DFT results

Within DFT-PBEsol, Li$_{21}$Al$_{2}$Ga$_{12}$ [R$\bar{3}$, #148] (widely separated impurity pair) is found to have a shortest distance between the two Al atoms of 5.510 Å.

Hf$_{5}$AlN$_{8}$ [Pm, #6] (small pair separation) was studied in DFT-PBEsol, where its shortest distance between the two Al atoms equals 3.672 Å.